Computed values

According to r2SCAN+rVV10, α-cesium lead iodide (Pm-3m, #221) has a compression modulus of 18 GPa. In the lab, CsPbI3 (orthorhombic Pnma) shows a bulk modulus of 27.7 GPa (298 K, synchrotron XRD). According to r2SCAN+U+rVV10, Cs2Tl2MnCl6 (C2/m, #12) has a V_zz(Cs) of 6.75 ×10²¹ V/m², a quadrupole asymmetry parameter for cesium of 0.91, an absolute value of the nuclear quadrupole coupling constant of cesium of 0.560 MHz, a highest nuclear quadrupole resonance frequency of cesium of 0.109 MHz, a V_zz(Tl) of 9.97 ×10²¹ V/m² and a quadrupole asymmetry parameter for thallium of 0.06. According to r2SCAN, Mg4RuPtGe2 (P-6m2, #187) has a Ge 4p PDOS per atom integrated over occupied states of 3.5 and a DOS-weighted average of E − E_F over occupied Ge 4p states of -3.41 eV. According to r2SCAN shifted to the HSE06 gap, Na4IrO5 (P-1, #2) has a calculated absorption threshold measured from the band-gap energy of 0.03 eV, a photon energy hν at the 10 per micron onset of direct absorption of 2.32 eV, a direct contribution to the absorption coefficient at 589 nm of 0.00 per μm and an ideal solar conversion efficiency of a 0.5 micron thick PV cell without phonon-assisted absorption of 17.0 %.